First-principles data

formula; system; functional; mean bond length dav of Cd away from the domain wall [Å]; mean bond length dav of Cd in the domain-wall layer [Å]; d_mean(Cd) at the domain-wall-motion transition state [Å]
(10-10) 180° domain wall in wurtzite CdS; IDB* model of the zigzag inversion domain boundary, ε11 = ε22 = +3% (3 = polar axis); r²SCAN+rVV10; 2.562; 2.564; 2.603
the 180° domain wall on (11-20) in wurtzite CdSe; the armchair inversion boundary, at +3% biaxial strain across the polar axis; r²SCAN+rVV10; 2.672; 2.681; 2.697